r²SCAN predicts that Cu<sub>2</sub>PO<sub>4</sub> [C2/c] has a current spin polarization P (maximized over direction) of 0.0 %, a maximum altermagnetic spin splitting of 0.00 eV, an average altermagnetic spin splitting of 0.000 eV and an energy by which the lowest altermagnetic ordering is favored over its best non-AM competitor of -2.9 meV per magnetic atom.